Computed values

crystal  case  functional  remark  result
amorphous In-Ga-Zn-O (In:Ga:Zn = 4:1:1)  O atom (of a hydroxyl; neighbours Ga at 1.93 Å (which has 5 O), In at 2.25 Å (6 O); H at 0.971 Å; 0.97 Å from the defect) at interstitial H (charge +1; as a hydroxyl; nearest metals Ga at 2.3 Å, Ga at 2.6 Å, In at 2.7 Å, Zn at 3.2 Å and In at 3.2 Å)  r²SCAN with a full core hole  such values missed their lab check; a learned potential made the glass  O K-edge absorption onset shift relative to the same atom without the defect 1.64 eV; E$_{centroid}$(with defect) − E$_{centroid}$(without defect) for the same atom's O K-edge absorption 1.21 eV
amorphous In-Ga oxide (In:Ga = 1:5)  O atom (neighbours Ga at 1.86 Å (which has 4 O), Ga at 1.91 Å (5 O), In at 2.14 Å (6 O); 3.73 Å from the defect) at an O vacancy (charge +2; the missing O was bonded to 1 In and 2 Ga; nearest metals Ga at 2.5 Å, In at 2.7 Å, In at 3.4 Å, Ga at 3.6 Å and Ga at 3.7 Å)  LAK with a full core hole on r²SCAN geometries  such values missed their lab check; a learned potential made the glass; includes a lasting rearrangement of the glass  O K-edge absorption onset shift relative to the same atom without the defect -0.81 eV; E$_{centroid}$(with defect) − E$_{centroid}$(without defect) for the same atom's O K-edge absorption 0.02 eV
amorphous In-Ga-Zn oxide (In:Ga:Zn = 5:1:3)  O atom (neighbours Ga at 1.84 Å (which has 4 O), Zn at 1.94 Å (4 O), Zn at 2.20 Å (5 O), Zn at 2.40 Å (5 O); 3.26 Å from the defect) at an O vacancy (charge +2; the missing O was bonded to 2 In and 2 Zn; nearest metals Zn at 2.4 Å, In at 2.6 Å, Zn at 2.6 Å, In at 2.7 Å and In at 3.3 Å)  r²SCAN with a full core hole  such values missed their lab check; a learned potential made the glass; includes a lasting rearrangement of the glass  O K-edge absorption onset shift relative to the same atom without the defect -0.17 eV; E$_{centroid}$(with defect) − E$_{centroid}$(without defect) for the same atom's O K-edge absorption 0.02 eV
amorphous In-Ga-Zn-O (In:Ga:Zn = 2:1:3)  O atom (neighbours Ga at 1.79 Å (which has 4 O), In at 2.13 Å (5 O), In at 2.17 Å (4 O); 2.68 Å from the defect) at an O vacancy (charge 0; the missing O was bonded to 1 In, 2 Ga and 1 Zn; nearest metals Ga at 1.5 Å, In at 1.9 Å, Zn at 2.0 Å, Ga at 2.4 Å and In at 3.2 Å)  r²SCAN with a full core hole  such values missed their lab check; a learned potential made the glass  O K-edge absorption onset shift relative to the same atom without the defect -0.09 eV; E$_{centroid}$(with defect) − E$_{centroid}$(without defect) for the same atom's O K-edge absorption -0.36 eV
amorphous In-Ga-Zn-O (In:Ga:Zn = 1:1:2)  O atom (of a hydroxyl; neighbours Zn at 2.09 Å (which has 4 O), In at 2.16 Å (6 O), In at 2.32 Å (5 O); H at 0.995 Å; 1.0 Å from the defect) at interstitial H (charge +1; as a hydroxyl; nearest metals Zn at 2.5 Å, Zn at 2.5 Å, In at 2.7 Å, In at 2.7 Å and In at 2.7 Å)  LAK with a full core hole on r²SCAN geometries  such values missed their lab check; a learned potential made the glass; includes a lasting rearrangement of the glass  O K-edge absorption onset shift relative to the same atom without the defect 1.74 eV; E$_{centroid}$(with defect) − E$_{centroid}$(without defect) for the same atom's O K-edge absorption 0.94 eV
amorphous GaZnO_x (Ga/Zn = 1/1)  hydroxyl's O at interstitial H (charge +1)  LAK with a full core hole on r²SCAN geometries  such values missed their lab check; a learned potential made the glass; some sites include a lasting rearrangement of the glass  chemical shift of the O K absorption edge onset relative to the same atom with no defect (top of the range over 32 sites) 2.70 eV; standard deviation (1σ) of the O K-edge absorption onset shift over 32 sites 0.42 eV; shift of the O K-edge absorption onset relative to the same atom without the defect, mean over the 6 sites bonded to 2 Ga 1.87 eV; O K-edge XAS onset shift vs. the same atom without the defect (mean of the 12 sites with 1 Ga and 1 Zn nearest neighbors) 1.66 eV; O K-edge XAS onset shift vs. the same atom without the defect (mean of the 9 sites with 1 Ga and 2 Zn nearest neighbors) 1.78 eV; shift of the O K-edge absorption onset relative to the same atom without the defect, mean over the 5 sites bonded to 3 Zn 1.91 eV
amorphous GaZnO_x (Ga/Zn = 5/1)  O atom (of a hydroxyl; neighbours Ga at 1.89 Å (which has 4 O), Zn at 2.02 Å (4 O), Zn at 2.20 Å (5 O); H at 1.007 Å; 1.01 Å from the defect) at interstitial H (charge +1; as a hydroxyl; nearest metals Ga at 2.4 Å, Zn at 2.5 Å, Zn at 2.5 Å, Ga at 2.6 Å and Ga at 2.8 Å)  r²SCAN with half a core hole  such values missed their lab check; a learned potential made the glass  O K-edge absorption onset shift relative to the same atom without the defect 2.07 eV; E$_{centroid}$(with defect) − E$_{centroid}$(without defect) for the same atom's O K-edge absorption 1.34 eV
amorphous In-Ga-Zn-O (In:Ga:Zn = 3:1:2)  O atom (neighbours Zn at 2.04 Å (which has 4 O), In at 2.07 Å (6 O), In at 2.24 Å (5 O), In at 2.29 Å (5 O); 2.71 Å from the defect) at an O vacancy (charge 0; the missing O was bonded to 3 In; nearest metals In at 1.3 Å, In at 1.9 Å, In at 2.6 Å, In at 3.6 Å and Zn at 3.8 Å)  r²SCAN with half a core hole  such values missed their lab check; a learned potential made the glass  O K-edge absorption onset shift relative to the same atom without the defect -0.70 eV; E$_{centroid}$(with defect) − E$_{centroid}$(without defect) for the same atom's O K-edge absorption -0.15 eV
amorphous InGaO_x (In/Ga = 3/1)  O atom (of a hydroxyl; neighbours In at 2.13 Å (which has 6 O), Ga at 2.20 Å (5 O), In at 2.25 Å (6 O); H at 0.974 Å; 0.97 Å from the defect) at interstitial H (charge +1; as a hydroxyl; nearest metals Ga at 2.2 Å, In at 2.6 Å, In at 2.6 Å, In at 2.7 Å and In at 2.7 Å)  r²SCAN with a full core hole  such values missed their lab check; a learned potential made the glass  O K-edge absorption onset shift relative to the same atom without the defect 1.97 eV; E$_{centroid}$(with defect) − E$_{centroid}$(without defect) for the same atom's O K-edge absorption 1.16 eV
amorphous InGaO_x (In/Ga = 1/2)  O atom (neighbours Ga at 1.75 Å (which has 3 O), In at 2.15 Å (5 O), In at 2.26 Å (7 O); 2.79 Å from the defect) at an O vacancy (charge +2; the missing O was bonded to 2 Ga; nearest metals Ga at 2.2 Å, Ga at 2.7 Å, Ga at 2.9 Å, In at 3.4 Å and In at 3.5 Å)  r²SCAN with a full core hole  such values missed their lab check; a learned potential made the glass  O K-edge absorption onset shift relative to the same atom without the defect -0.92 eV; E$_{centroid}$(with defect) − E$_{centroid}$(without defect) for the same atom's O K-edge absorption -0.21 eV